Calculated properties

## strontiofluorite (strontium fluoride)
the RPA on formation and cohesion (on r2SCAN's orbitals) results
formation energy in the random phase approximation: -4.19 eV per atom
cohesive energy E_coh from ACFDT-RPA: 5.19 eV per atom
measured: formation enthalpy = -1217.1 kJ/mol (cubic, 298 K), cohesive energy = 368.3 kcal/mol

## LiMgH3 (R3c)
r2SCAN results
formation enthalpy: -0.3 eV per atom

## CrTc2O2F7 (C2/c)
r2SCAN+U results
mass density: 4.53 g/cm³

## AlMoO3(PO4) (P-1)
r2SCAN+rVV10 results
net spin moment: 0.0 Bohr magnetons per atom